First-principles data

Task: estimate the r2SCAN meta-GGA result for AgLaCaTe3 (P21/m).
Answer: average electron effective mass 0.43 m_0

Task: estimate the HSE06 hybrid DFT result for Ru2La2GeSi (P4mm) (at 4 gigapascals).
Answer: computed VBM–CBM gap 0.00 eV

Q: What does r²SCAN+D3(BJ)-ATM give for AuAgY2Ca2Te6 (Amm2)?
A: The ΔE_f is -1.34 eV atom⁻¹.

Task: estimate the GW (G₀W₀@PBE) result for VAlO4 (F-43m) (at 1.5 gigapascals).
Answer: computed VBM–CBM gap 6.54 eV

Q: What does r2SCAN meta-GGA give for AuAg3Sr4P2Sb2 (Imm2)?
A: The D(E) averaged from about 0.4 eV below to about 0.4 eV above E_F is 0.071 states/eV per atom, the highest Gamma-point phonon wavenumber of the calculated cell is 233.3 cm⁻¹ and the formation energy referenced to the P-6m2 phases of Sr2Ag2PSb and Sr2Au2PSb is 5.347 meV per atom.

Q: What does MS0 give for SnCuO3 (Pmma) (remark: doubtful: it includes the strain energy of another functional's geometry)?
A: The ΔE_f is -1.18 eV atom⁻¹.

Task: estimate the MACE-MPA-0 (machine-learned potential) result for Hg2Mn2MgTe5 (Imm2) (lattice fixed to that of MgCd2Hg2Te5) (remark: without LO-TO splitting).
Answer: highest-frequency Γ mode without LO–TO splitting 230 cm⁻¹

Q: What does DFT (PBEsol) give for GaNiLa (C2/m) (remark: without LO-TO splitting)?
A: The highest-frequency Γ mode without LO–TO splitting is 195 cm⁻¹.

Q: What does r²SCAN+D4 give for Be2CdZn2S5 (R3m) (+1% biaxial strain in the (11-20) plane)?
A: The computed VBM–CBM gap is 2.52 eV.

Q: What does DFT-LDA give for Na2FrAsS4 (I-42m)?
A: The V/N is 27.0 Å³ per atom.

Task: estimate the vdW-DF2 result for AuH4WNS4 (I-4).
Answer: V/N 18.3 Å³ per atom

Q: What does DFT (PBEsol) give for AgPtZr (I4mm) (lattice fixed to that of TiPtAg) (remark: without LO-TO splitting)?
A: The highest-frequency Γ mode without LO–TO splitting is 244 cm⁻¹.